Calculated properties

Compound	Symmetry	Case	Functional	Remark	Result
GeO2, doped with 10^19.3 cm⁻³ Ga, grown at 1300 °C with anion share 1 and 10^−0.5 bar of hydrogen, annealed at 375 °C	-	-	r²SCAN	hydrogen from H2 or its compound with the anion, whichever gives it the lower chemical potential	Fermi level at 300 K 0.0544 eV; acceptor ionization energy EA 0.112 eV; compensating charge density (log10 of the value in cm⁻³) 12.71; solid solubility as log10(atoms/cm³) 20.78; thermodynamic supersaturation -0.997 eV
Ca₃Co₂Al₄Si₇(0001) surface	P3̄m1	nonmagnetic calculation	r2SCAN meta-GGA	-	WF 2.56 eV